Relaxed structures from a DFT study of an O vacancy near the interface of orthorhombic Hf0.5Zr0.5O2(100) on amorphous Al2O3

They can include metastable forms and reference structures, such as a clean host or a free molecule. Learned potentials proposed many of the starting structures, and made any amorphous part.

A reaction's end (Al54H2Hf25O180Zr25, charge +2), relaxed in r2SCAN:
286
Lattice="11.3069 0 0 0.0483 11.343 0 0 0 24.4208" pbc="T T T"
O 6.202 1.578 0.101
O 7.099 3.96 0.078
O 8.61 6.13 0.147
O 3.611 8.179 0.1
O 7.486 8.718 0.118
O 4.485 10.757 0.09
O 1.389 3.407 0.177
O 4.683 4.473 0.221
O 10.066 10.094 0.365
O 8.942 2.172 0.461
O 11.118 6.455 0.512
O 1.81 10.987 0.514
Zr 6.419 11.075 0.934
Zr 4.132 6.38 1.044
Zr 1.905 1.644 1.142
Zr 8.861 4.265 1.141
Zr 11.086 8.334 1.213
Hf 1.065 5.067 1.413
Hf 9.86 0.621 1.535
Hf 5.535 3.03 1.455
Hf 7.531 7.217 1.491
Hf 3.241 9.724 1.452
O 3.783 1.808 1.806
O 8.165 10.941 1.963
O 10.642 4.024 2.066
O 1.536 8.585 2.055
O 5.918 6.165 2.228
O 9.434 7.918 2.407
O 0.399 1.13 2.493
O 2.788 5.629 2.523
O 5.078 10.201 2.466
O 7.304 3.403 2.574
O 6.061 1.203 2.705
O 3.855 7.987 2.719
O 1.623 3.384 2.782
O 8.361 5.669 2.782
O 10.573 10.261 2.834
O 0.366 6.384 3.102
O 7.088 8.536 3.1
O 2.632 10.933 3.113
O 9.379 1.753 3.21
O 4.87 3.925 3.22
Zr 4.34 0.635 3.708
Zr 8.797 9.657 3.686
Zr 11.134 2.886 3.772
Zr 2.104 7.418 3.77
Zr 6.583 5.119 3.85
Hf 7.543 1.841 4.068
Hf 3.062 4.075 4.1
Hf 9.869 6.366 4.055
Hf 5.315 8.649 4.066
Hf 0.791 10.895 4.076
O 3.159 2.011 4.624
O 0.933 8.854 4.635
O 7.706 11.11 4.618
O 9.988 4.333 4.662
O 5.43 6.605 4.696
O 0.135 1.271 5.13
O 2.401 5.813 5.128
O 9.205 8.09 5.082
O 4.675 10.381 5.11
O 6.924 3.529 5.208
O 5.793 1.296 5.379
O 1.291 3.544 5.401
O 8.08 5.827 5.372
O 3.537 8.119 5.365
O 10.346 10.368 5.411
O 8.83 2.02 5.832
O 4.33 4.275 5.846
O 11.113 6.559 5.809
O 6.611 8.842 5.794
O 2.068 11.073 5.83
Zr 1.941 1.779 6.388
Zr 8.735 4.082 6.401
Zr 4.218 6.352 6.384
Zr 11 8.626 6.368
Zr 6.507 10.889 6.366
Hf 9.973 0.611 6.701
Hf 5.491 2.869 6.743
Hf 0.946 5.135 6.701
Hf 7.76 7.416 6.686
Hf 3.248 9.69 6.704
O 3.78 1.704 7.291
O 10.569 3.974 7.306
O 6.075 6.258 7.256
O 1.524 8.571 7.288
O 8.319 10.807 7.295
O 0.441 1.101 7.746
O 2.715 5.643 7.713
O 7.266 3.398 7.809
O 9.521 7.943 7.76
O 5.033 10.19 7.769
O 1.6 3.368 8.04
O 8.444 5.67 7.988
O 3.888 7.938 7.977
O 10.661 10.187 8.014
O 6.14 1.148 8.066
O 7.167 8.517 8.436
O 9.389 1.743 8.494
O 4.893 3.991 8.486
O 0.361 6.276 8.458
O 2.674 10.805 8.496
Zr 4.372 0.574 9.022
Zr 11.088 2.855 9.036
Zr 6.615 5.162 9.004
Zr 2.095 7.386 8.979
Zr 8.873 9.687 9.031
Hf 3.069 4.044 9.307
Hf 9.869 6.382 9.343
Hf 5.369 8.58 9.322
Hf 0.812 10.826 9.282
Hf 7.597 1.862 9.424
O 5.368 6.553 9.821
O 3.251 2.008 9.938
O 0.933 8.822 9.936
O 7.72 11.154 9.935
O 10.04 4.353 10
O 2.419 5.743 10.241
O 0.194 1.185 10.333
O 6.925 3.573 10.43
O 9.285 8.101 10.421
O 4.75 10.32 10.446
O 8.056 5.857 10.553
O 3.509 8.076 10.624
O 10.29 10.429 10.637
O 1.307 3.493 10.702
O 5.785 1.303 10.816
O 6.766 8.859 10.984
O 8.904 2.022 11.163
O 4.33 4.28 11.195
O 11.109 6.614 11.208
O 2.131 10.95 11.193
Zr 1.913 1.604 11.497
Zr 4.108 6.318 11.604
Zr 11.052 8.754 11.649
Zr 6.603 10.78 11.608
Zr 8.65 4.139 11.664
Hf 0.831 5.075 11.886
Hf 7.871 7.383 11.957
Hf 3.367 9.553 12.013
Hf 5.357 2.866 12.097
Hf 10.077 0.64 12.167
O 5.933 6.725 12.364
O 3.498 1.949 12.747
O 10.475 4.126 12.666
O 2.37 6 12.717
O 8.418 10.771 12.744
O 1.542 8.582 12.801
H 5.153 9.789 12.767
O 0.458 1.659 12.936
O 7.128 3.233 12.992
O 8.301 5.686 13.13
O 9.614 8.101 13.144
O 11.154 10.373 13.106
H 4.825 0.592 13.427
O 5.801 0.626 13.386
O 3.904 7.782 13.384
O 7.257 8.404 13.722
O 9.507 1.946 13.921
O 1.407 3.921 13.87
O 3.047 10.416 13.915
Al 11.028 2.991 13.957
Al 5.646 7.628 13.952
Al 2.917 2.917 14.147
O 4.441 3.816 14.09
Al 2.166 7.194 14.054
Al 8.659 9.523 14.07
Al 1.278 9.952 14.174
Al 8.001 2.679 14.394
O 0.344 6.437 14.508
Al 7.727 5.661 14.798
O 5.966 6.035 14.846
Al 10.176 7.374 14.753
Al 6.398 0.241 15.052
Al 4.478 5.131 15.226
O 2.799 5.84 15.313
O 1.763 8.477 15.292
Al 4.053 9.853 15.281
O 7.781 10.485 15.322
O 8.172 4.081 15.445
Al 1.01 4.998 15.403
O 10.074 9.073 15.378
O 7.03 1.765 15.484
O 2.328 2.124 15.5
O 5.252 8.523 15.483
O 10.867 3.871 15.598
O 0.841 10.997 15.617
O 8.896 6.633 15.723
O 4.99 11.268 15.892
Al 1.641 0.975 16.528
Al 11.039 10.007 16.561
Al 9.447 3.93 16.71
O 3.164 9.95 16.767
O 4.43 4.846 16.97
Al 6.11 8.137 17.047
Al 2.177 8.587 17.04
Al 8.237 10.262 17.021
Al 7.367 1.982 17.197
O 1.203 5.253 17.225
O 9.108 2.284 17.325
O 6.632 6.438 17.435
O 7.853 8.596 17.359
O 9.826 10.888 17.431
Al 2.948 5.643 17.549
Al 4.304 11.056 17.611
O 7.269 0.274 17.726
Al 8.555 6.865 17.706
O 0.437 1.38 17.769
O 6.45 3.212 17.847
O 3.152 7.363 17.783
O 0.676 9.159 17.797
O 2.81 0.781 17.86
Al 5.935 4.836 17.926
O 9.018 5.065 17.985
O 5.362 9.437 17.95
Al 10.092 1.134 18.331
O 10.327 7.151 18.263
Al 0.23 5.871 18.596
O 5.066 0.328 19.061
Al 1.632 1.135 19.185
O 3.125 5.36 19.347
Al 11.325 8.346 19.307
Al 6.895 0.134 19.459
O 1.236 7.038 19.457
Al 5.031 9.22 19.645
O 5.857 4.921 19.684
O 7.988 6.8 19.711
O 10.229 2.177 19.812
O 1.689 2.883 19.754
O 10.874 4.78 19.799
Al 3.076 7.256 19.8
O 3.241 9.22 19.85
O 8.857 0.23 19.884
O 5.013 7.481 19.877
Al 9.06 5.153 19.973
O 0.521 11.201 19.952
O 9.804 8.92 20.131
O 8.12 3.73 20.319
Al 3.073 3.892 20.28
Al 6.316 6.442 20.35
O 6.855 1.64 20.366
O 4.463 2.841 20.369
Al 0.111 3.254 20.446
O 6.461 10.038 20.356
O 2.74 0.563 20.513
Al 4.415 1.095 20.491
Al 6.287 3.378 20.52
Al 8.629 2.023 20.636
Al 2.052 10.255 20.744
Al 10.262 10.599 20.655
O 0.806 8.96 20.96
Al 8.901 7.71 21.154
O 9.313 6.007 21.578
O 3.029 7.189 21.797
O 4.995 0.299 21.978
O 2.531 4.313 21.958
O 7.731 8.707 22.048
O 0.239 2.786 22.143
O 6.412 6.246 22.085
Al 6.321 10.311 22.11
O 6.259 3.501 22.316
O 8.762 2.063 22.397
O 0.462 6.365 22.433
Al 0.27 8.123 22.406
O 2.77 10.112 22.416
O 10.283 10.596 22.4
O 5.286 8.901 22.53
Al 2.121 5.918 22.649
Al 3.584 8.57 22.8
Al 1.813 2.998 22.937
O 9.865 8.009 22.901
Al 3.634 0.141 23.125
Al 6.571 7.782 23.11
Al 10.055 6.011 23.298
O 2.743 1.611 23.4
Al 7.336 2.47 23.439
Al 10.2 2.478 23.415
Al 6.051 4.968 23.415
Al 8.838 9.596 23.404
O 7.442 10.893 23.37
O 10.031 4.231 23.779
O 0.812 8.951 23.823
Al 0.244 10.694 23.811
O 11.143 1.11 24.239
O 5.913 6.685 24.336
O 2.402 5.842 24.376

A reaction's end (Al54H2Hf25O180Zr25, charge +2), relaxed in r2SCAN:
286
Lattice="11.3069 0 0 0.0483 11.343 0 0 0 24.4208" pbc="T T T"
O 6.204 1.582 0.096
O 7.104 3.962 0.067
O 8.611 6.133 0.147
O 3.614 8.182 0.104
O 7.486 8.724 0.122
O 4.49 10.761 0.094
O 1.39 3.409 0.174
O 4.686 4.479 0.22
O 10.07 10.093 0.366
O 8.955 2.174 0.464
O 11.12 6.457 0.512
O 1.815 10.987 0.517
Zr 6.427 11.078 0.931
Zr 4.137 6.384 1.044
Zr 1.912 1.647 1.139
Zr 8.864 4.266 1.138
Zr 11.095 8.335 1.216
Hf 1.069 5.072 1.411
Hf 9.869 0.623 1.532
Hf 5.541 3.034 1.45
Hf 7.536 7.222 1.493
Hf 3.249 9.727 1.457
O 3.789 1.811 1.808
O 8.173 10.946 1.965
O 10.649 4.026 2.061
O 1.546 8.588 2.056
O 5.924 6.169 2.225
O 9.44 7.923 2.409
O 0.41 1.133 2.491
O 2.794 5.634 2.523
O 5.088 10.207 2.474
O 7.311 3.407 2.562
O 6.069 1.208 2.696
O 3.866 7.994 2.725
O 1.631 3.389 2.78
O 8.368 5.674 2.782
O 10.587 10.262 2.831
O 0.373 6.394 3.099
O 7.096 8.536 3.112
O 2.644 10.934 3.121
O 9.391 1.756 3.206
O 4.877 3.93 3.216
Zr 4.354 0.639 3.708
Zr 8.809 9.663 3.687
Zr 11.144 2.892 3.767
Zr 6.589 5.127 3.848
Zr 2.116 7.422 3.772
Hf 7.553 1.845 4.055
Hf 3.07 4.082 4.098
Hf 9.876 6.375 4.053
Hf 5.324 8.656 4.077
Hf 0.804 10.897 4.076
O 3.172 2.015 4.628
O 0.943 8.858 4.635
O 7.709 11.112 4.619
O 9.998 4.342 4.65
O 5.438 6.614 4.694
O 0.151 1.276 5.128
O 2.413 5.821 5.125
O 9.214 8.097 5.087
O 4.688 10.391 5.133
O 6.938 3.532 5.186
O 5.798 1.306 5.362
O 1.304 3.55 5.399
O 8.089 5.838 5.374
O 3.548 8.129 5.376
O 10.357 10.374 5.4
O 8.846 2.024 5.816
O 4.341 4.286 5.842
O 11.125 6.564 5.808
O 6.613 8.846 5.817
O 2.08 11.07 5.844
Zr 1.956 1.784 6.387
Zr 8.753 4.089 6.387
Zr 4.231 6.364 6.39
Zr 11.016 8.629 6.361
Zr 6.516 10.904 6.367
Hf 9.991 0.62 6.686
Hf 5.501 2.878 6.723
Hf 0.966 5.144 6.7
Hf 7.764 7.42 6.696
Hf 3.264 9.693 6.73
O 3.793 1.707 7.304
O 10.588 3.984 7.291
O 6.087 6.26 7.251
O 1.541 8.566 7.293
O 8.339 10.803 7.28
O 0.46 1.103 7.742
O 2.732 5.65 7.71
O 7.27 3.411 7.76
O 9.532 7.948 7.763
O 5.059 10.196 7.822
O 6.165 1.15 8.021
O 1.623 3.376 8.04
O 8.463 5.671 7.989
O 3.91 7.946 7.995
O 10.684 10.184 7.989
O 9.414 1.769 8.462
O 4.913 3.985 8.491
O 0.374 6.271 8.464
O 7.176 8.505 8.484
O 2.696 10.796 8.526
Zr 4.401 0.591 9.026
Zr 11.104 2.877 9.023
Zr 6.639 5.169 9.003
Zr 2.111 7.373 8.981
Zr 8.903 9.686 9.006
Hf 3.101 4.015 9.323
Hf 0.812 10.836 9.272
Hf 7.616 1.902 9.363
Hf 9.878 6.382 9.354
Hf 5.376 8.596 9.374
O 5.396 6.559 9.839
O 3.218 1.978 9.941
O 0.954 8.817 9.949
O 7.76 11.18 9.889
O 10.051 4.356 9.999
O 2.463 5.72 10.239
O 0.169 1.202 10.317
O 7.047 3.604 10.341
O 9.275 8.116 10.429
O 8.073 5.884 10.561
O 3.521 8.053 10.623
O 4.73 10.356 10.576
O 10.308 10.431 10.598
O 5.793 1.371 10.698
O 1.304 3.501 10.707
O 6.708 8.9 11.081
O 8.873 1.985 11.169
O 4.373 4.202 11.245
O 11.118 6.617 11.205
O 2.038 10.938 11.191
Zr 1.87 1.62 11.493
Zr 4.139 6.26 11.603
Zr 11.018 8.757 11.638
Zr 6.692 10.916 11.554
Zr 8.629 4.139 11.661
Hf 0.825 5.072 11.9
Hf 7.856 7.388 11.966
Hf 3.209 9.531 11.956
Hf 10.067 0.634 12.159
Hf 5.295 2.704 12.228
O 5.948 6.663 12.392
O 10.469 4.119 12.659
O 2.391 5.984 12.717
O 8.489 10.685 12.691
O 3.401 1.932 12.77
O 1.524 8.541 12.787
O 0.431 1.656 12.943
H 5.396 9.507 12.882
O 7.093 3.266 12.979
O 8.315 5.686 13.134
O 9.595 8.083 13.143
H 5.176 10.202 13.111
O 11.178 10.355 13.09
O 5.965 0.664 13.217
O 3.94 7.791 13.346
O 7.229 8.352 13.77
O 9.473 1.938 13.91
O 1.382 3.925 13.871
O 3.063 10.348 13.878
Al 10.996 2.987 13.962
Al 5.642 7.519 14.003
Al 2.184 7.166 14.059
Al 8.627 9.502 14.075
Al 2.857 2.882 14.173
O 4.415 3.719 14.16
Al 1.27 9.929 14.181
Al 7.958 2.662 14.374
O 0.346 6.434 14.51
Al 10.162 7.355 14.744
Al 7.733 5.628 14.794
Al 6.334 0.291 14.899
O 5.957 5.948 14.87
Al 4.463 5.058 15.259
O 2.806 5.817 15.311
O 1.795 8.463 15.283
Al 4.029 9.814 15.297
O 7.73 10.519 15.267
O 8.163 4.055 15.44
Al 0.993 4.985 15.409
O 10.054 9.059 15.366
O 6.963 1.781 15.473
O 2.223 2.143 15.531
O 5.204 8.457 15.498
O 10.846 3.869 15.603
O 0.829 10.967 15.616
O 8.89 6.611 15.725
O 4.985 11.237 15.836
Al 1.607 0.949 16.544
Al 11 9.998 16.559
Al 9.425 3.915 16.714
O 3.144 9.96 16.776
O 4.41 4.824 17.004
Al 2.164 8.589 17.048
Al 8.178 10.28 16.968
Al 6.09 8.127 17.057
Al 7.331 1.974 17.177
O 1.193 5.255 17.226
O 9.077 2.269 17.32
O 7.832 8.601 17.322
O 6.619 6.435 17.443
O 9.777 10.882 17.403
Al 2.935 5.642 17.564
Al 4.309 11.073 17.585
O 7.241 0.277 17.724
Al 8.541 6.864 17.695
O 0.406 1.335 17.785
O 3.142 7.364 17.784
O 0.652 9.155 17.788
O 2.804 0.79 17.856
O 6.442 3.207 17.869
Al 5.927 4.832 17.939
O 5.348 9.444 17.939
O 9.001 5.061 17.984
Al 10.049 1.117 18.333
O 10.31 7.15 18.262
Al 0.215 5.872 18.594
O 5.052 0.321 19.059
Al 1.621 1.129 19.189
Al 11.311 8.347 19.307
O 3.109 5.366 19.36
O 1.224 7.041 19.45
Al 6.888 0.134 19.455
Al 5.016 9.235 19.635
O 1.677 2.881 19.747
O 5.842 4.928 19.694
O 7.978 6.806 19.709
O 10.215 2.181 19.805
O 10.863 4.781 19.796
Al 3.066 7.261 19.806
O 3.227 9.22 19.85
O 8.856 0.232 19.871
O 5.005 7.493 19.872
Al 9.048 5.155 19.969
O 0.518 11.195 19.968
O 9.796 8.923 20.132
O 8.108 3.733 20.321
Al 3.063 3.889 20.279
Al 6.305 6.452 20.349
O 6.848 1.635 20.371
O 4.454 2.838 20.362
Al 0.099 3.253 20.44
O 6.455 10.037 20.352
O 2.732 0.563 20.515
Al 4.407 1.093 20.488
Al 6.276 3.377 20.512
Al 8.62 2.029 20.634
Al 10.255 10.599 20.658
Al 2.042 10.254 20.75
O 0.799 8.954 20.963
Al 8.893 7.711 21.152
O 9.306 6.009 21.575
O 3.024 7.19 21.799
O 4.991 0.297 21.976
O 2.526 4.309 21.958
O 7.728 8.712 22.049
O 0.233 2.782 22.138
O 6.408 6.254 22.084
Al 6.32 10.31 22.106
O 6.246 3.505 22.309
O 8.756 2.064 22.395
O 0.459 6.36 22.433
Al 0.267 8.118 22.407
O 2.766 10.112 22.42
O 10.275 10.596 22.403
O 5.283 8.904 22.533
Al 2.12 5.915 22.648
Al 3.581 8.57 22.803
Al 1.806 2.994 22.934
O 9.862 8.008 22.899
Al 3.634 0.141 23.127
Al 6.57 7.788 23.112
Al 10.052 6.011 23.294
O 2.742 1.611 23.4
Al 7.324 2.477 23.424
Al 10.196 2.477 23.414
Al 6.051 4.973 23.41
Al 8.839 9.599 23.404
O 7.44 10.895 23.368
O 10.029 4.233 23.773
O 0.812 8.95 23.822
Al 0.247 10.692 23.811
O 11.149 1.108 24.234
O 5.916 6.689 24.337
O 2.406 5.846 24.375

A reaction's end (Al54H2Hf25O180Zr25, charge +2), relaxed in r2SCAN:
286
Lattice="11.3069 0 0 0.0483 11.343 0 0 0 24.4208" pbc="T T T"
O 6.2 1.582 0.098
O 7.101 3.963 0.081
O 3.618 8.182 0.104
O 7.498 8.71 0.109
O 4.487 10.762 0.087
O 1.394 3.405 0.179
O 4.683 4.476 0.214
O 8.612 6.129 0.15
O 10.071 10.089 0.37
O 8.932 2.171 0.451
O 11.119 6.453 0.512
O 1.804 10.987 0.522
Zr 6.418 11.084 0.933
Zr 4.136 6.383 1.042
Zr 1.907 1.641 1.144
Zr 8.86 4.269 1.144
Zr 11.089 8.327 1.219
Hf 1.068 5.069 1.413
Hf 9.861 0.623 1.535
Hf 5.536 3.037 1.452
Hf 7.533 7.223 1.491
Hf 3.242 9.731 1.452
O 3.783 1.814 1.807
O 8.165 10.945 1.961
O 10.645 4.026 2.059
O 1.538 8.596 2.058
O 5.918 6.173 2.221
O 9.432 7.927 2.411
O 0.4 1.139 2.495
O 2.788 5.64 2.525
O 5.077 10.214 2.469
O 7.303 3.414 2.569
O 6.063 1.212 2.697
O 3.856 8 2.723
O 1.622 3.395 2.784
O 8.361 5.679 2.785
O 10.57 10.275 2.841
O 0.362 6.401 3.097
O 7.085 8.543 3.102
O 2.633 10.944 3.115
O 9.379 1.765 3.201
O 4.868 3.937 3.214
Zr 4.34 0.65 3.706
Zr 8.794 9.668 3.689
Zr 11.133 2.898 3.771
Zr 6.579 5.135 3.849
Zr 2.104 7.432 3.772
Hf 7.544 1.854 4.059
Hf 3.06 4.091 4.099
Hf 9.867 6.384 4.059
Hf 5.313 8.665 4.071
Hf 0.793 10.905 4.08
O 3.158 2.026 4.624
O 0.929 8.866 4.638
O 7.704 11.123 4.619
O 9.985 4.35 4.654
O 5.426 6.622 4.69
O 0.135 1.285 5.13
O 2.398 5.831 5.126
O 9.201 8.107 5.089
O 4.675 10.399 5.12
O 6.925 3.543 5.191
O 5.787 1.316 5.359
O 1.289 3.562 5.401
O 8.077 5.848 5.378
O 3.536 8.138 5.372
O 10.349 10.383 5.417
O 8.832 2.036 5.821
O 4.33 4.3 5.84
O 11.11 6.576 5.811
O 6.606 8.857 5.806
O 2.068 11.086 5.837
Zr 1.937 1.796 6.388
Zr 8.734 4.099 6.393
Zr 4.216 6.375 6.386
Zr 10.999 8.641 6.374
Zr 6.502 10.913 6.363
Hf 9.974 0.629 6.7
Hf 5.486 2.889 6.721
Hf 0.953 5.157 6.702
Hf 7.753 7.436 6.696
Hf 3.251 9.707 6.72
O 3.779 1.721 7.288
O 10.568 4.002 7.298
O 6.07 6.277 7.251
O 1.525 8.588 7.294
O 8.316 10.819 7.293
O 0.442 1.117 7.743
O 2.718 5.666 7.709
O 7.25 3.426 7.769
O 9.512 7.965 7.768
O 5.042 10.209 7.795
O 6.15 1.163 8.017
O 1.601 3.395 8.037
O 8.441 5.686 7.999
O 3.895 7.962 7.991
O 10.649 10.206 8.019
O 9.388 1.786 8.473
O 4.892 3.994 8.488
O 0.358 6.294 8.464
O 7.158 8.526 8.473
O 2.679 10.807 8.511
Zr 4.387 0.599 9.01
Zr 11.084 2.899 9.024
Zr 6.606 5.189 9.005
Zr 2.11 7.388 8.98
Zr 8.852 9.72 9.038
Hf 3.081 4.022 9.327
Hf 9.859 6.417 9.341
Hf 0.809 10.831 9.274
Hf 7.581 1.911 9.374
Hf 5.358 8.605 9.371
O 5.344 6.563 9.83
O 3.19 1.981 9.913
O 0.916 8.805 9.925
O 7.737 11.203 9.936
O 10.049 4.406 10.008
O 2.428 5.732 10.232
O 0.154 1.208 10.306
O 7.008 3.629 10.36
O 9.27 8.141 10.441
O 4.721 10.365 10.497
O 8.038 5.942 10.571
O 10.347 10.434 10.645
O 5.754 1.379 10.704
O 1.286 3.496 10.7
O 3.492 8.089 10.654
O 8.882 2.085 11.136
O 6.721 8.893 11.053
O 4.333 4.215 11.243
O 11.083 6.641 11.228
O 2.043 10.919 11.222
Zr 1.888 1.593 11.484
Zr 4.083 6.274 11.597
Zr 11.056 8.73 11.62
Zr 6.576 10.899 11.624
Zr 8.604 4.212 11.659
Hf 0.789 5.059 11.886
Hf 10.044 0.735 12.034
Hf 7.841 7.447 11.977
Hf 3.363 9.583 12.044
Hf 5.316 2.735 12.228
O 5.895 6.703 12.381
O 8.503 10.787 12.63
O 10.433 4.133 12.668
O 2.321 6.007 12.704
O 3.413 1.923 12.752
O 1.455 8.609 12.846
O 0.422 1.652 12.907
H 5.135 9.883 12.888
O 7.103 3.345 12.986
O 8.307 5.758 13.147
O 6.059 0.786 13.214
O 9.562 8.185 13.197
O 10.982 10.389 13.289
O 3.834 7.778 13.384
O 1.368 3.913 13.839
O 7.089 8.287 13.815
O 9.477 1.94 13.882
Al 10.992 2.981 13.945
O 2.979 10.399 13.93
Al 5.503 7.485 13.995
Al 9.344 9.905 13.985
Al 2.851 2.877 14.146
O 4.41 3.708 14.142
Al 2.119 7.171 14.072
Al 1.252 9.914 14.245
Al 7.971 2.679 14.351
O 0.309 6.421 14.521
H 7.308 8.945 14.498
Al 6.461 0.243 14.832
Al 7.698 5.642 14.8
Al 10.136 7.366 14.771
O 5.911 5.927 14.86
Al 4.096 9.854 15.213
O 7.929 10.432 15.153
Al 4.434 5.025 15.265
O 2.781 5.787 15.297
O 1.766 8.438 15.334
O 8.171 4.066 15.43
Al 0.994 4.971 15.406
O 10.232 9.049 15.445
O 7.078 1.714 15.461
O 2.236 2.183 15.538
O 5.192 8.432 15.511
O 10.853 3.848 15.596
O 8.856 6.634 15.733
O 0.86 10.986 15.669
O 5.126 11.193 15.802
Al 1.648 0.975 16.55
Al 9.432 3.904 16.706
O 3.216 9.964 16.712
Al 11.122 9.989 16.669
Al 8.261 10.233 16.927
O 4.399 4.795 17.008
Al 6.074 8.098 17.069
Al 2.253 8.592 17.053
Al 7.371 1.933 17.166
O 1.199 5.232 17.231
O 9.111 2.258 17.33
O 7.827 8.586 17.301
O 6.622 6.409 17.44
O 9.835 10.854 17.431
Al 2.936 5.617 17.588
Al 4.371 11.053 17.554
O 7.303 0.221 17.684
Al 8.555 6.857 17.693
O 2.849 0.773 17.843
O 0.447 1.331 17.804
O 6.47 3.19 17.799
O 3.182 7.337 17.798
Al 5.932 4.801 17.924
O 0.777 9.164 17.878
O 9.043 5.061 17.977
O 5.357 9.421 17.958
O 10.34 7.168 18.245
Al 10.086 1.112 18.342
Al 0.214 5.86 18.585
O 5.112 0.347 19.009
Al 1.667 1.111 19.192
Al 0.053 8.323 19.335
Al 6.929 0.109 19.425
O 3.139 5.343 19.377
O 1.244 6.996 19.467
O 5.876 4.894 19.681
O 8.002 6.795 19.698
Al 5.037 9.199 19.651
O 10.239 2.165 19.814
O 1.707 2.86 19.764
O 10.879 4.767 19.798
Al 3.087 7.232 19.821
O 8.88 0.215 19.871
O 5.031 7.46 19.878
O 3.253 9.19 19.865
Al 9.07 5.14 19.973
O 0.552 11.191 19.993
O 9.831 8.909 20.139
O 6.875 1.62 20.343
O 8.132 3.719 20.319
Al 3.089 3.869 20.297
Al 6.333 6.42 20.341
O 6.464 10.035 20.345
O 4.484 2.824 20.372
Al 0.123 3.24 20.441
O 2.789 0.532 20.494
Al 4.46 1.076 20.46
Al 6.303 3.359 20.53
Al 8.641 2.013 20.633
Al 10.281 10.589 20.662
Al 2.069 10.238 20.751
O 0.831 8.933 20.974
Al 8.912 7.705 21.151
O 9.319 6.003 21.574
O 3.045 7.175 21.808
O 5.018 0.293 21.966
O 2.543 4.301 21.969
O 7.741 8.708 22.039
O 0.245 2.783 22.143
O 6.431 6.236 22.079
Al 6.34 10.305 22.101
O 6.276 3.49 22.32
O 8.771 2.051 22.392
O 0.469 6.354 22.438
Al 0.277 8.112 22.419
O 2.782 10.108 22.422
O 10.289 10.585 22.406
O 5.298 8.897 22.523
Al 2.129 5.907 22.652
Al 3.597 8.566 22.803
Al 1.816 2.99 22.941
O 9.87 7.999 22.904
Al 3.654 0.145 23.109
Al 6.582 7.776 23.102
Al 10.058 6.006 23.297
O 2.745 1.602 23.397
Al 10.204 2.477 23.41
Al 6.058 4.964 23.411
Al 8.845 9.593 23.407
O 7.449 10.889 23.372
Al 7.357 2.465 23.452
O 10.028 4.228 23.776
O 0.817 8.947 23.832
Al 0.248 10.689 23.819
O 11.141 1.109 24.241
O 5.914 6.684 24.327
O 2.405 5.843 24.381
